Formula, Case, Theory, Remark, Result
the gas-phase reaction GaCl3(CO) → GaCl3 + CO, -, r2SCAN-D4//PBE0-D3(BJ), this method missed its lab check, DH_298 (bond dissociation enthalpy) 34.3 kJ/mol
gas-phase reaction Mo(CO)6 → Mo(CO)5 + CO, -, PBE0-D3(BJ), this method missed its lab check, DH_298 (bond dissociation enthalpy) 170.3 kJ/mol; reaction entropy at 298 K and 1 bar 167 J/(mol K)
gas-phase reaction GeCl4(thf) → GeCl4 + THF, thf: tetrahydrofuran, CCSD(T)//PBE0-D3(BJ), not checked against measurements; a ligand is only loosely held, DH_298 (bond dissociation enthalpy) 17.7 kJ/mol
the gas-phase reaction CoCp(C2H4)2 → Co(C2H4)2 + Cp, -, ωB97M-V//PBE0-D3(BJ), "not checked against measurements; unsure, as CCSD(T) disagrees; spin-contaminated", DH_298 (bond dissociation enthalpy) 272.9 kJ/mol; Gibbs free energy of reaction at 298 K and 1 bar 210 kJ/mol; Gibbs free energy of reaction at 500 K and 1 bar 168 kJ/mol; Gibbs free energy of reaction at 700 K and 1 bar 126 kJ/mol
gas-phase reaction GeMe3(StBu) → GeMe3 + StBu, -, ωB97M-V//PBE0-D3(BJ), not checked against measurements, DH_298 (bond dissociation enthalpy) 328.0 kJ/mol; Gibbs free energy of reaction at 298 K and 1 bar 274 kJ/mol; Gibbs free energy of reaction at 500 K and 1 bar 235 kJ/mol; Gibbs free energy of reaction at 700 K and 1 bar 197 kJ/mol
gas-phase reaction InH2Br → InH2 + Br, -, ωB97M(2)//PBE0-D3(BJ), not checked against measurements, DH_298 (bond dissociation enthalpy) 361.6 kJ/mol
gas-phase reaction RhCp(CO)(PH3) → RhCp(PH3) + CO, -, r2SCAN-D4//PBE0-D3(BJ), "not checked against measurements; a species has a lower, rearranged form", DH_298 (bond dissociation enthalpy) 260.8 kJ/mol
gas-phase reaction HfCl3(OEt) → HfCl2(OEt) + Cl, -, ωB97M-V//PBE0-D3(BJ), not checked against measurements, DH_298 (bond dissociation enthalpy) 512.0 kJ/mol; Gibbs free energy of reaction at 298 K and 1 bar 468 kJ/mol; Gibbs free energy of reaction at 500 K and 1 bar 438 kJ/mol; Gibbs free energy of reaction at 700 K and 1 bar 407 kJ/mol
gas-phase reaction Si(OMe)3(OtBu) → Si(OMe)2(OtBu) + OMe, -, ωB97M-V//PBE0-D3(BJ), not checked against measurements, DH_298 (bond dissociation enthalpy) 522.4 kJ/mol; Gibbs free energy of reaction at 298 K and 1 bar 467 kJ/mol; Gibbs free energy of reaction at 500 K and 1 bar 428 kJ/mol; Gibbs free energy of reaction at 700 K and 1 bar 389 kJ/mol
gas-phase reaction SiF3(NiPr2) → SiF3 + NiPr2, -, r2SCAN-D4//PBE0-D3(BJ), not checked against measurements, DH_298 (bond dissociation enthalpy) 403.1 kJ/mol
gas-phase reaction ZnCl(OCH2CF3) → ZnCl + OCH2CF3, -, r2SCAN-D4//PBE0-D3(BJ), not checked against measurements, DH_298 (bond dissociation enthalpy) 343.9 kJ/mol
gas-phase reaction Mo(PF3)5 → Mo(PF3)4 + PF3, -, ωB97M-V//PBE0-D3(BJ), this method missed its lab check, DH_298 (bond dissociation enthalpy) 157.7 kJ/mol; Gibbs free energy of reaction at 298 K and 1 bar 110 kJ/mol; Gibbs free energy of reaction at 500 K and 1 bar 76 kJ/mol; Gibbs free energy of reaction at 700 K and 1 bar 42 kJ/mol
gas-phase reaction Si(CF3)(NMe2)3 → Si(CF3)(NMe2)2 + NMe2, -, ωB97M-V//PBE0-D3(BJ), not checked against measurements, DH_298 (bond dissociation enthalpy) 420.1 kJ/mol; Gibbs free energy of reaction at 298 K and 1 bar 362 kJ/mol; Gibbs free energy of reaction at 500 K and 1 bar 321 kJ/mol; Gibbs free energy of reaction at 700 K and 1 bar 281 kJ/mol
gas-phase reaction RhBr2 → RhBr + Br, -, ωB97M-V//PBE0-D3(BJ), "not checked against measurements; unsure, as CCSD(T) disagrees; spin-orbit coupling is treated only roughly", DH_298 (bond dissociation enthalpy) 231.5 kJ/mol; Gibbs free energy of reaction at 298 K and 1 bar 195 kJ/mol; Gibbs free energy of reaction at 500 K and 1 bar 168 kJ/mol; Gibbs free energy of reaction at 700 K and 1 bar 141 kJ/mol
gas-phase reaction ZnH(NiPr2) → ZnH + NiPr2, -, ωB97M-V//PBE0-D3(BJ), "not checked against measurements; unsure, as CCSD(T) disagrees", DH_298 (bond dissociation enthalpy) 302.2 kJ/mol; Gibbs free energy of reaction at 298 K and 1 bar 254 kJ/mol; Gibbs free energy of reaction at 500 K and 1 bar 220 kJ/mol; Gibbs free energy of reaction at 700 K and 1 bar 187 kJ/mol
gas-phase reaction V(SiMe3)4 → V(SiMe3)3 + SiMe3, -, ωB97M-V//PBE0-D3(BJ), not checked against measurements, DH_298 (bond dissociation enthalpy) 164.6 kJ/mol; Gibbs free energy of reaction at 298 K and 1 bar 115 kJ/mol; Gibbs free energy of reaction at 500 K and 1 bar 78 kJ/mol; Gibbs free energy of reaction at 700 K and 1 bar 41 kJ/mol
the gas-phase reaction CoCl2(NH2Me) → CoCl2 + MeNH2, -, ωB97M-V//PBE0-D3(BJ), this method missed its lab check, DH_298 (bond dissociation enthalpy) 113.2 kJ/mol; Gibbs free energy of reaction at 298 K and 1 bar 76 kJ/mol; Gibbs free energy of reaction at 500 K and 1 bar 49 kJ/mol; Gibbs free energy of reaction at 700 K and 1 bar 22 kJ/mol
gas-phase reaction TiI(NMe2)3 → Ti(NMe2)3 + I, -, r2SCAN-D4//PBE0-D3(BJ), -, DH_298 (bond dissociation enthalpy) 352.1 kJ/mol
gas-phase reaction Si(NMe2)3(OEt) → Si(NMe2)2(OEt) + NMe2, -, PBE0-D3(BJ), not checked against measurements, DH_298 (bond dissociation enthalpy) 396.4 kJ/mol; reaction entropy at 298 K and 1 bar 211 J/(mol K)
gas-phase reaction GaH2Me → GaHMe + H, -, ωB97M(2)//PBE0-D3(BJ), not checked against measurements, DH_298 (bond dissociation enthalpy) 339.0 kJ/mol
the gas-phase reaction Ta(SiMe3)Cl4 → TaCl4 + SiMe3, -, ωB97M-V//PBE0-D3(BJ), not checked against measurements, DH_298 (bond dissociation enthalpy) 197.7 kJ/mol; Gibbs free energy of reaction at 298 K and 1 bar 144 kJ/mol; Gibbs free energy of reaction at 500 K and 1 bar 106 kJ/mol; Gibbs free energy of reaction at 700 K and 1 bar 70 kJ/mol
gas-phase reaction SiCl3(NEtMe) → SiCl3 + NEtMe, -, CCSD(T)//PBE0-D3(BJ), not checked against measurements, DH_298 (bond dissociation enthalpy) 411.3 kJ/mol
gas-phase reaction AgCl(SMe2) → AgCl + Me2S, -, PBE0-D3(BJ), not checked against measurements, DH_298 (bond dissociation enthalpy) 131.4 kJ/mol; reaction entropy at 298 K and 1 bar 140 J/(mol K)
gas-phase reaction Y(nPr)3 → Y(nPr)2 + nPr, -, PBE0-D3(BJ), not checked against measurements, DH_298 (bond dissociation enthalpy) 263.6 kJ/mol; reaction entropy at 298 K and 1 bar 210 J/(mol K)